{"formula": "rhombohedral LaAlO3", "sg": "R-3c", "case": "vacancy of La next to a vacancy of O, in its lowest form at each charge", "xc": "HSE06", "remark": "rough, as the host's stress is far from linear; the supercell may bias an open shell's anisotropy; it may have changed its form; a charge isn't stable at this strain; not checked against measurements", "formation enthalpy change of the defect in charge state 0 with uniaxial loading along [100] to +1% strain, preferred orientation [meV]": 15}